{"compound": "GeMoSi", "space_group": "C2/c, No. 15", "method": "DFT (PBEsol)", "remark": "without LO-TO splitting", "top zone-centre optical mode [cm⁻¹]": 376}
{"compound": "InAlSe₃ (indium aluminum selenide)", "space_group": "R3c, No. 161", "method": "PET-OMAD-S (machine-learned potential)", "remark": "without LO-TO splitting", "top zone-centre optical mode [cm⁻¹]": 286}